First-principles data

We ran r2SCAN on klockmannite CuSe (P63/mmc) and found that its density is 5.95 g/cm³, its energy above competing phases is 22 meV/atom, its cohesive energy is 3.39 eV/atom and its states at Fermi level is 0.29 per eV per atom. Experimentally, it has a density of 5.99 g/cm³ (klockmannite (α)) and a cohesive energy of 603 kJ/mol (heats of formation). When ordered InTe0.5S0.5 (P-6m2) is calculated with r²SCAN+rVV10, the volume is 30.8 Å³ per atom. We ran r2SCAN on the HfPd5Si (112) surface (P4/mmm) (remark: on (112), O next to Hf, H to Pd) and found that its energy of H2O's fragments side by side in r2SCAN is -2.17 eV. We ran r²SCAN+rVV10 on C4S2F12 (P21/c) and found that its energy of formation is -1.40 eV per atom. We ran r²SCAN+D4 on NbSeS (Pnma) and found that its density is 5.28 g/cm³, its energy above competing phases is 9 meV/atom and its states at Fermi level is 0.42 per eV per atom. We ran HSE06 on Ga4SnSb2Te (I-42m) and found that its theoretical band gap is 0.77 eV. We ran r2SCAN on Gd3TlO (Pm-3m) and found that its bulk modulus is 83 GPa. We ran r2SCAN on trechmannite (AgAsS2) and found that its electrons' distance to the next band at their edge is 0.47 eV, its holes' least distance to the next band, among the states near their edge is 0.00 eV, its hole mass in the lightest direction is 1.60 mₑ, its hole mass in the heaviest direction is 3.04 mₑ, its distance from the holes' edge to the other spin's is 0.00 eV and its holes' distance to the next band at their edge is 0.04 eV. We ran r²SCAN+U on the (010) surface of Li4Ni3Mn3W2O16 (Cm) and found that its adsorption energy of NH3 on a metal or metalloid ion is -1.18 eV. When the Hf2ZrC2 (0001) surface (R-3m) is calculated with RPBE, the adsorption energy of N by RPBE is -2.36 eV. We ran PBEsol on the Y2MgGe2 (110) surface (P4/mbm) and found that its surface energy is 1.44 J/m². When Zr3TaFe8 (R3m) is calculated with r2SCAN, the density is 8.59 g/cm³, the energy above competing phases is 16 meV/atom, the cohesive energy is 5.35 eV/atom and the states at Fermi level is 0.62 per eV per atom.